{"compound": "ZnBi₂O₅", "space_group": "No. 61", "system": "Cl at an interstitial site (Clᵢ)", "method": "the study of a defect in DD-RSH-CAM (with r2SCAN's lattice and size correction)", "depth of the defect donor level below the conduction band edge (DD-RSH-CAM functional) [eV]": 0.26, "defect acceptor level above the VBM (DD-RSH-CAM) [eV]": 1.93, "distance of the deepest charge transition level from the closer band edge, calculated with DD-RSH-CAM [eV]": 0.26}
{"compound": "chalcopyrite CaGeN₂", "method": "G0W0@r2SCAN (with r2SCAN's spin-orbit coupling added)", "minimum vertical band gap from one-shot GW with spin-orbit coupling [eV]": 4.36, "calculated difference between the direct and fundamental band gaps (G0W0+SOC) [eV]": 0.00}
{"compound": "Cu2GaBSe4", "space_group": "I-4", "method": "r²SCAN", "enthalpy of formation [eV/atom]": -0.37}
{"compound": "MgSb₂Se₄", "space_group": "No. 36", "method": "the study of doping limits (r2SCAN+rVV10, against HSE06's band edges)", "n-type doping limit below the conduction band minimum [eV]": 0.55}
{"compound": "Sb₃AsTe₆", "space_group": "No. 8", "method": "r2SCAN+rVV10", "density [g/cm3]": 6.31, "E_hull (compound itself excluded from the hull) [meV/atom]": 7, "cohesive energy of the solid [eV/atom]": 2.74}
{"compound": "Ti₃MgSr₂O₉", "space_group": "No. 123", "method": "r2SCAN+rVV10, without spin-orbit coupling, over all directions", "effective mass of electrons [m₀]": 0.68}
{"compound": "mullite-type Ga₄Bi₂O₉", "system": "(0 1 0) facet", "method": "DD-RSH-CAM, as a correction to r2SCAN+rVV10", "remark": "about 0.8 eV less on a face of like energy; the crystal distorts in a learned potential", "depth of the valence band maximum below the vacuum level from DD-RSH-CAM [eV]": 7.36, "electron affinity χ calculated with DD-RSH-CAM [eV]": 2.21}
{"compound": "OsNiNb", "space_group": "No. 194", "method": "r2SCAN+rVV10", "shear modulus of elasticity [GPa]": 130, "Young's modulus [GPa]": 339}